DFT results

cubic MgO (space group Fm-3m), O primary knock-on atom (PKA), PKA coordinated by 6 Mg, 184-atom supercell, 0 K, recoil direction [0.63 1 -0.58], 40° from the direction to a bonded neighbor, impact parameter 0.9 Å with the Mg atom 3.5 Å ahead / r²SCAN molecular dynamics (remark: this method missed its lab check in oxides; from the kinematics of one head-on collision with a free atom) / minimum incident H ion energy to transfer the threshold displacement energy (any surviving defect): 347 eV / minimum incident He ion energy to transfer the threshold displacement energy (any surviving defect): 121 eV / minimum incident B ion energy to transfer the threshold displacement energy (any surviving defect): 80.5 eV / minimum incident F ion energy to transfer the threshold displacement energy (any surviving defect): 78.1 eV / minimum incident Ar ion energy to transfer the threshold displacement energy (any surviving defect): 94.9 eV / minimum incident As ion energy to transfer the threshold displacement energy (any surviving defect): 134 eV